Calculated properties

Be on Zr's site in HfZrO4 [P21] (an ordered alloy) was studied in DD-RSH-CAM (remark: a further charge may be stable), where its highest stable charge equals 3 e and its lowest stable charge equals -2 e.

Within DD-r²SCAN, the complex formed by a Ge atom occupying a Si lattice site and a Ge atom occupying a Si lattice site in β-Si₃N₄ [P6₃/m, no. 176] (net magnetization 1 μB (q = -1), 0 μB (q = -2), metastable geometry for q = -1) (remark: it has rearranged away from the named sites; one charge is never the lowest (negative U); from an extrapolated curve; such barriers missed their lab check, and real ones can be far lower) is found to have a classical capture barrier from the configuration-coordinate curves (electron capture at charge -1) of 0.26 eV and a classical capture barrier from the configuration-coordinate curves (hole capture at charge -2) of 2.12 eV.

Within rev-vdW-DF2, Br transfer to the surface (MoBr₄* → MoBr₃* + Br*) on the Si-terminated Mo₃Si(110) slab with a preadsorbed Cl layer of 7.4 atoms nm⁻² (cell cross-section 1.35 nm^2) (remark: this method missed its lab check on clean surfaces' barriers; the layer rearranges into a higher form than its reference, and a lower one may exist; it binds differently on the clean surface) is found to have an energy of the transition state less that on the clean surface, both relative to the gas of 2.88 eV.

a (111)-oriented SrTiO₃/BaZrO₃ perovskite superlattice (layer thicknesses of 2 and 2 cation planes, stress-free P1 structure) was studied in GGA-PBEsol (remark: not checked against measurements), where its calculated band gap equals 2.41 eV.

Within r²SCAN+rVV10//rev-vdW-DF2, the reaction Si3H8* → SiH3SiH2* + SiH3* on Si-terminated TaSi2(10-12) precovered with 15.7 F per nm² (1.53 nm² cell) (remark: the same calculation in rev-vdW-DF2 missed its lab check on clean surfaces' barriers; the surface itself rearranges; the layer rearranges into a lower form than its reference; an adsorbed state may be short-lived; it may split as it lands; the layer has a lower arrangement that the search missed; counts from the reactant's rearranged layer; the search may have missed a lower arrangement of the layer; may include a further rebuilding of the surface; no saddle, and the path may rise further) is found to have an energy of the proposed path's top above the adsorbed reactant of 2.90 eV.

Within transition-state theory on HSE06-D3(BJ)//r²SCAN+rVV10 with a CCSD(T) cluster correction, the reaction O-H* + O-SnMe(NMe2)2* → (O)2SnMe(NMe2)* + HNMe2 (later ligand exchange; following O-H* + SnMe(NMe2)3 → O-SnMe(NMe2)2* + HNMe2; the grafted Sn is bonded to one O of the surface) on amorphous SiO2 with 4.1 OH per nm² (1.45 nm² cell) (remark: r2SCAN+rVV10 missed its lab check on barriers; a higher saddle may lie on the way; one patch of a glass that a learned potential made; the products lie above the transition state) is found to have a log10 of the rate constant of crossing the barrier in s⁻¹ (100 °C) of 5.3, a log10 of the rate constant of crossing the barrier in s⁻¹ (200 °C) of 6.7, a log10 of the rate constant of crossing the barrier in s⁻¹ (300 °C) of 7.6 and a log10 of the rate constant of crossing the barrier in s⁻¹ (400 °C) of 8.3.

Within CCSD(T)//ωB97X-D3(BJ), the gas-phase dissociative electron attachment e⁻ + FeCp(NH2) → FeCp⁻ + NH2 (remark: not checked against measurements) is found to have a thermochemical threshold energy at 0 K of 2.91 eV.

adsorbed CH₃ on a bare monoclinic HfO₂ (1̄11) surface (molecular adsorption, coverage 0.76 nm⁻²) was studied in ωB97M-V//r²SCAN+rVV10 (remark: not checked against measurements), where its adsorption energy (negative if bound) equals -0.51 eV.

Within PBEsol + non-self-consistent spin-orbit coupling on rescaled r²SCAN geometries, PdSi [Pnma, no. 62] (remark: not checked against measurements) is found to have a bulk ballistic conductance per area at 300 K (along [010]) of 0.492 ×10¹⁵ S/m².

Zn on Ga's site next to Zn on Ga's site in zinc-blende GaP [F-43m] (charge -1, spin 1/2, about C2v symmetry, nucleus: P with 3 Ga at 2.34 to 2.36 Å and 1 Zn at 2.39 Å, 3.82 Å from the atom with the most spin, mean of 2 alike) was studied in r²SCAN on HSE06 geometries (remark: probably depends on the cell's size), where its net spin on the atom (in its Voronoi cell) equals 0.082 electrons.

The etch step (*Ge)GeCl3 → *GeCl + GeCl2(g) (GeCl2 leaving; once the site has reacted with 2 HCl) on Ge(111), with one H on each top Ge atom (1.25 nm² cell) was studied in RPBE//r²SCAN+rVV10 (remark: r2SCAN+rVV10 missed its lab check on barriers), where its activation barrier equals 0.53 eV and its overall barrier (largest rise from any state to a later one, desorption included) equals 0.53 eV.

Within r²SCAN+rVV10 with HSE06 band edges, Hf on Mg's site in MgZnSe2 [P-4m2] (an ordered alloy) (remark: such peaks were too low in GaN) is found to have an emission peak if radiative (hole capture at charge +1) of 1.59 eV.